With r2SCAN meta-GGA, we obtain for a sheet of V2O5 (+3% uniaxial strain along a shortest lattice vector, other dimensions held) an ionization energy of 9.06 eV.